DFT-HSE06 gives the V$_\text{Mg}$–Sc$_\text{Mg}$ pair in magnesium oxide (Fm$\bar{3}$m, #225) (energetically preferred configuration in each charge state) (remark: not checked against measurements) a transition level ε(0/+1) measured from the VBM of 0.39 eV, a pressure coefficient of the energy separation from the VBM up to the (+1/0) level of -3 meV/GPa and a rate of change with pressure of E$_C$ − E$_T$ for the (+1/0) level of 68 meV/GPa.

rev-vdW-DF2 gives the reaction Ru(chd)(CO)3* → Ru(chd)(CO)2* + CO* on Ru(10-15) precovered with 5.9 NH per nm² (1.69 nm² cell, chd: 1,3-cyclohexadiene) (remark: the layer rearranges into a higher form than its reference, and a lower one may exist; the search may have missed a lower arrangement of the layer) a transition-state Ru–C bond length for the bond being broken of 2.89 Å, a modulus of the imaginary harmonic frequency of the transition structure on a rigid slab of 37 cm^-1, a q$_{Bader}$(ads) at the TS of -1.23 e and a ZPE(TS) − ZPE(reactant state) of -0.04 eV.

r2SCAN on r2SCAN+rVV10 geometries gives an unsupported (011) nanosheet comprising 12 cationic layers of orthorhombic Pca21-Hf$_{0.5}$Zr$_{0.5}$O$_2$ (c-axis polarization, plane-by-plane Hf/Zr alternation, 1 extra F⁻ on the + surface and as many F in place of O on the − surface per 37 Å² cell) (remark: not checked against measurements; the bare film is only metastable) a ΔE per added surface charge pair vs. the bare slab (HF consumed, H$_2$O released, ΔE < 0 is favorable) of -4.951 eV.

r2SCAN+rVV10 gives the reaction Hf-O + HBr → Hf-Br + H-O of one molecule with one Hf-O bond in amorphous phase of Hf$_2$Si$_2$O$_5$N$_2$ (at one 2.05 Å bond picked for a low transition state, with the attacked Hf bonded to 4 O and 1 N, and the leaving O to 1 Si and 1 Hf at an angle of 139° to the bond) (remark: a learned potential made the glass; other bonds change too; the molecule splits at another bond first; the attacked bond doesn't fully break) a change in zero-point energy on reaction (from the free molecule and the empty glass) of 0.15 eV.

DFT-r2SCAN gives Be_i in CDO (SiCOH), CH3/Si = 2/3 (Fermi level at the middle of the band gap) (remark: not checked against measurements; the glass is a bond-switching model; no lower charge was tried) an energetically favored charge state of 0.00 e.

DFT-HSE06 predicts that Al on Zr's site next to N on O's site in monoclinic ZrO2 (P21/c) (charge +1, spin 1/2, on the O site with 3 Zr at a mean 2.09 Å, about C1 symmetry, nucleus: Zr with 7 O at 2.01 to 2.36 Å, 3.28 Å from the atom with the most spin) (remark: this charge is never the stable one; the isotropic part is numerically unsure by about 3 MHz; the isotropic part lacks core polarization) has a ⁹¹Zr principal hyperfine coupling constant of smallest magnitude of -7.07 MHz, a ⁹¹Zr principal hyperfine coupling constant of intermediate magnitude of -7.51 MHz and a largest-magnitude principal value of the ⁹¹Zr hyperfine tensor of -13.1 MHz.

DFT-r2SCAN gives Ge (Fd-3m) with Mg on 3.12% of the Ge sites (1.4×10²¹ cm⁻³) (periodic array of neutral dopants, at the undoped r2SCAN lattice, no spin-orbit coupling, conduction band edge taken at L) (remark: the same calculation in HSE06 missed its lab check) an optical bandgap increase of the undoped host with as many holes in a homogeneous neutralizing background of 1.296 eV, a m*$_h$,opt of the undoped host at matched carrier density with jellium compensation of 0.363 m_0 and an unscreened intraband plasma energy ħω_p of the undoped host cell charged with an equal number of holes in jellium of 3.22 eV.

RPBE gives F in an interstitial site at the (11$\bar{2}$1) twin boundary of WC-structured TaN (areal solute density 1/0.66 nm⁻²) (remark: not checked against measurements) an interstitial segregation energy from bulk TaN at the lowest-energy segregation site (negative if exothermic) of -1.35 eV.